First-principles data

Compound & Symmetry & System & Functional & Strain component in the direction normal to (11-20) [%] \\
\hline
trigonal NbVCN & P3m1 & +3% biaxial strain in the (11-20) plane & DFT (PBE) & -1.690 \\
trigonal indium gallium aluminum nitride (In$_{2}$GaAlN$_{4}$) & P3m1 & +0.5% biaxial strain in the (11-20) plane & DFT (PBE) & -0.362 \\
hexagonal titanium mercury lead carbide (Ti$_{4}$HgPbC$_{2}$) & P-6m2 & -0.5% biaxial strain in the (11-20) plane & DFT (PBEsol) & 0.266 \\
hexagonal lanthanum boride (LaB$_{2}$) & P6/mmm & +3% biaxial strain in the (11-20) plane & DFT (PBEsol) & -2.990 \\